First-principles data

| Crystal | Symmetry | System | Method | Remark | Result |
|---|---|---|---|---|---|
| platinum (Pt) | Fm$\bar{3}$m | freestanding nanowire (growth direction [100], diameter 1.25 nm), periodic cell of 32 atoms, current parallel to the wire at 300 K, weighted by atomic-sphere projections | DFT (PBEsol) | - | fraction of the ballistic conductance carried by undercoordinated atoms 65.0 % |
| a free-standing (001) film of 4 cation layers cut from polar orthorhombic (Pca21) HfO2 | - | polar axis c, with 2 H2O taken up on each face and 1 × (H⁺ taken off on the positive face and H⁺ added on the negative face) per 26 Å² cell | r2SCAN+rVV10 | not checked against measurements | interlayer spacing between cation layers 1 and 2 (numbered from the positively polarized surface) 2.514 Å; interlayer spacing between cation layers 2 and 3 (numbered from the positively polarized surface) 2.513 Å; interlayer spacing between cation layers 3 and 4 (numbered from the positively polarized surface) 2.505 Å |
| vanadium (V) | Im$\bar{3}$m | H$_{\mathrm{i}}$ migration | PBEsol on rescaled r2SCAN geometries | the same calculation in r2SCAN missed its lab check on activation energies; run without spin, though r2SCAN would give the crystal moments | activation barrier for 3D migration neglecting zero-point vibrational energy 0.10 eV; E$_m$ for 3D diffusion (incl. r2SCAN ZPE) 0.04 eV |
| RuF5 adsorbed on the Ru(0001) surface | - | - | rev-vdW-DF2 | this method missed its lab check | adsorption energy E$_{ads}$ (negative = bound) -4.43 eV; formation energy relative to Ru(s), HF(g) and H$_2$(g) -0.03 eV |
| zinc-blende GaP | F-43m | interstitial H, charge 0, spin 1/2, about C3v symmetry, nucleus: H with 1 P at 1.50 Å, part of the defect, 4.13 Å from the atom with the most spin | r2SCAN on HSE06 geometries | this charge is never the stable one | ¹H isotropic hyperfine coupling constant 428 MHz; electron–nuclear dipolar coupling A$_{dip}$ of ¹H (A∥ = A$_{iso}$ + 2A_dip) 0.94 MHz; Voronoi atomic spin population ρ 0.199 electrons |
| bare anatase TiO2(101) | - | ordered monolayer of the sulfonic acid C12H26O3S (R-SO3H → RSO3* + H*, R = dodecyl, H* on a surface anion), 2.58 molecules per nm², 1 per cell | r2SCAN+rVV10 on rev-vdW-DF2 geometries | this kind of calculation missed its lab check; such changes were mostly too negative | coating-induced vacuum level shift without band bending -0.10 eV |
| gaseous MoCl(CO)2⁻ | - | triplet, anion of: dicarbonylchloromolybdenum | ωB97X-D3(BJ) | - | d(Mo–Cl) 2.419 Å; center-to-ligand Mo-C separation 1.908 Å; angle C-Mo-C 71 degrees; C-Mo-Cl bond angle (min.) 144 degrees; largest C–Mo–Cl bond angle 145 degrees |
| bare Si(100), with buckled dimers (p(2×2)) | - | Si atom (in Cl5Si2; bonded to 3 Cl and Si) of reacted Si2Cl6 (split into Cl5Si2 (on Si) and Cl (on Si)), coverage 0.85 per nm² | r2SCAN on r2SCAN+rVV10 geometries | other products may be lower | Si Bader charge (ground state) 2.05 e; Bader atomic charge q(Si) in the core-hole final state, hole charge counted 1.34 e; Bader electrons gained by the adsorbate upon core-hole creation (overestimates the charge transfer) 0.39 |